DFT results

| compound | system | functional | remark | result |
|---|---|---|---|---|
| w-GaN:In with In at 16.7% of cation sites | (0001) film, 0% biaxial strain, Ga40In8N48 SQS cell, homogeneous polarization switching via the h-BN-like structure | DFT-PBEsol | not checked against measurements | switching barrier 527.1 meV per formula unit; energy of the reversed state relative to the start, with the dopants left in place 0.1 meV per formula unit; spontaneous polarization (half the charge switched along c) 128.6 μC/cm² |
| cation-codoped polar orthorhombic Hf0.5Zr0.5O2 containing Al (3.12% of cation sites) and P (3.12% of cation sites) | no applied stress, one quasirandom Hf15Zr15AlPO64 supercell, lowest-energy route found for polarity inversion of 32 f.u., path unconstrained | r2SCAN+rVV10 | not checked against measurements; the saddle is unconfirmed | switching barrier 6.1 meV per formula unit |
| cation-codoped polar orthorhombic Hf0.5Zr0.5O2 containing Mg (3.12% of cation sites) and Ta (6.25% of cation sites) | no applied stress, one quasirandom Zr15Hf14Ta2MgO64 supercell, lowest-energy route found for polarity inversion of 32 f.u., path unconstrained | r2SCAN+rVV10 | not checked against measurements | switching barrier 49.6 meV per formula unit |
| w-ZnO:Be with Be at 25% of cation sites | (0001) film, in-plane biaxial strain -2%, a single quasi-random Zn36Be12O48 configuration, best (lowest) unconstrained path found for reversing P in 48 f.u. | r2SCAN+rVV10 | not checked against measurements | switching barrier 54.9 meV per formula unit |
| polar orthorhombic (Pca21) ZrO2 with Nd on 6.25% of the cation sites and compensating vacancies on 1.56% of the O sites | (111) film at +2% biaxial strain, one quasi-random Zr30Nd2O63 cell, uniform polarization reversal through the tetragonal structure | HSE06 on r2SCAN+rVV10 geometries | not checked against measurements; probably an upper bound; the tetragonal structure is distorted | switching barrier 25.6 meV per formula unit |
| wurtzite AlN with Li on 16.7% of the cation sites and P on 16.7% of the cation sites | stress-free, one quasi-random Al32Li8P8N48 cell, lowest unconstrained path found for polarization reversal in 48 formula units | HSE06 on r2SCAN+rVV10 geometries | not checked against measurements; the saddle is unconfirmed; may be too low | switching barrier 44.5 meV per formula unit |
| wz-Al0.75Sc0.25N with Zr and compensating vacancies on 6.25% and 2.08% of the cation lattice sites, respectively | (0001) film, in-plane biaxial strain 0%, a single quasi-random Al32Sc12Zr3N48 configuration, best (lowest) unconstrained path found for reversing P in 48 f.u. | HSE06 on r2SCAN+rVV10 geometries | not checked against measurements | switching barrier 54.2 meV per formula unit |
| polar Pca2₁ ZrO2 containing Lu on 6.25% of cation sites together with compensating O-site vacancies on 1.56% of O sites | ε = +2% (biaxial), (111) film, Zr30Lu2O63 SQS supercell, uniform P reversal along the tetragonal-mediated path | DFT (r2SCAN) | not checked against measurements; the tetragonal structure is distorted | switching barrier 20.4 meV per formula unit; energy of the reversed state relative to the start, with the dopants left in place 7.7 meV per formula unit; spontaneous polarization (half the charge switched along c) 40.6 μC/cm² |
| w-GaN:Gd with Gd at 33.3% of cation sites | (0001) film, in-plane biaxial strain +2%, a single quasi-random Ga32Gd16N48 configuration, best (lowest) unconstrained path found for reversing P in 48 f.u. | DFT-PBEsol | not checked against measurements | switching barrier 47.1 meV per formula unit |
| Be-Ti co-doped wurtzite GaN with 8.33% Be and 8.33% Ti on the cation sites | no applied stress, one quasirandom Ga40Be4Ti4N48 supercell, lowest-energy route found for polarity inversion of 48 f.u., path unconstrained | DFT (r2SCAN) | not checked against measurements | switching barrier 95.9 meV per formula unit |
| polar Pca2₁ HfO2 containing Lu on 6.25% of cation sites together with compensating O-site vacancies on 1.56% of O sites | biaxially strained (0%) (111) film, single Hf30Lu2O63 SQS, coherent polarization reversal by exchange of the polar and nonpolar spacer layers | r2SCAN+rVV10 | not checked against measurements | switching barrier 67.2 meV per formula unit; energy of the reversed state relative to the start, with the dopants left in place 13.2 meV per formula unit; spontaneous polarization (half the charge switched along c) 50.2 μC/cm²; spontaneous polarization (normal to the film) 29.2 μC/cm² |
| cation-codoped polar orthorhombic ZrO2 containing Y (6.25% of cation sites) and W (3.12% of cation sites) | zero stress, one Zr29Y2WO64 SQS supercell, coherent switching path through the t-phase | HSE06 on r2SCAN+rVV10 geometries | not checked against measurements | switching barrier 27.9 meV per formula unit |